rock-salt LaAs [Fm-3m, no. 225], +1% uniaxial strain parallel to [110] by DFT-PBEsol → strain energy Es 0.749 meV atom⁻¹, tension-positive uniaxial stress 0.869 GPa
Ti4Pt3NiSi8 [Pm, no. 6], +2% uniaxial strain parallel to [001] by DFT-PBE → volume per atom 15.4 Å3/atom
InNbC2 [P6_3mc, no. 186] by RPBE → lowest zone-centre optic mode frequency (negative when imaginary) 57.32 cm⁻¹
ordered RuGe0.5Si0.5 [P2_1, no. 4], -0.75% uniaxial strain parallel to [010] by DFT-PBE → strain energy Es 0.393 meV atom⁻¹, tension-positive uniaxial stress -1.223 GPa
InAgS [Pmmm, no. 47], P = 15 GPa by DFT-PBEsol → density of states N(E) averaged over approximately EF ± 0.4 eV 0.329 states/eV per atom
bronze-phase TiO2 by DFT-PBEsol → calculated minimum direct energy gap 3.025 eV [experiment: TiO2 (anatase, I41/amd): smallest direct gap = 3.5 eV]
ordered MnS0.5Se0.5 [R-3m, no. 166], (0001) in-plane biaxial strain of +1.5% by SevenNet-0 (machine-learned potential) (remark: without LO-TO splitting) → highest optical phonon frequency at Γ 227 cm⁻¹
VNbO4 [I-4m2, no. 119], -1.5% uniaxial strain parallel to [001] by DFT-PBE → volume per atom 12.3 Å3/atom
ordered Ge0.5Sn0.5O2 [Cmmm, no. 65], same cell size and shape as HfSnO4 by WC → calculated bandgap energy 0.00 eV
ordered AlP0.5Sb0.5 [R3m, no. 160] by PET-OMat-S (machine-learned potential) → volume per atom 25.3 Å3/atom
W2TiMoSe8 [Pmm2], +1% biaxial strain in the (010) plane by r2SCAN+D3(BJ) → lattice parameter a 3.362 angstrom, cell length b 12.84 angstrom, cell length c 5.871 angstrom, density 7.491 g/cm^3, nearest-neighbor distance averaged over all atoms 2.536 angstrom, minimum distance from W to its nearest neighbors 2.528 angstrom
In3GaTeSe3 [P3m1], -2.4% biaxial strain in the (0001) plane by DFT-HSE06 → calculated bandgap energy 0.81 eV